Calculated properties

Q: What does PET-OMAD-S (machine-learned potential) give for MgZn2HgSe4 (Aem2)?
A: The polycrystalline shear modulus in the Voigt-Reuss-Hill approximation is 19.49 GPa, the polycrystalline Young's modulus (Hill) is 52.22 GPa, the highest Gamma-point phonon wavenumber of the calculated cell is 291.8 cm-1, the energy relative to the ordered I-4 structure is 0.654 meV per atom, the Poisson's ratio (Hill) is 0.340 and the polycrystalline P-wave velocity is 3.775 km/s.

Q: What does PET-OMat-S (machine-learned potential) give for Fe2MoCrTi4 (#123)?
A: The polycrystalline shear modulus in the Voigt-Reuss-Hill approximation is 65.78 GPa, the polycrystalline Young's modulus (Hill) is 172.7 GPa, the elastic constant C11 is 233.3 GPa, the elastic constant C12 is 128.9 GPa, the elastic constant C13 is 97.25 GPa and the elastic constant C33 is 267.6 GPa.

Q: What does PET-OMat-S (machine-learned potential) give for RuCoSb2 (#11)?
A: The polycrystalline shear modulus in the Voigt-Reuss-Hill approximation is 61.41 GPa, the polycrystalline Young's modulus (Hill) is 158.8 GPa, the Poisson's ratio (Hill) is 0.293, the polycrystalline P-wave velocity is 4.739 km/s, the transverse wave speed cT in a polycrystalline solid is 2.565 km/s and the Debye characteristic temperature from elastic data is 325.5 K.

Task: estimate the DFT-PBEsol result for ZnKP (#187).
Answer: polycrystalline shear modulus in the Voigt-Reuss-Hill approximation 27.71 GPa, polycrystalline Young's modulus (Hill) 67.80 GPa, elastic constant C11 124.5 GPa, elastic constant C12 36.70 GPa and elastic constant C13 7.87 GPa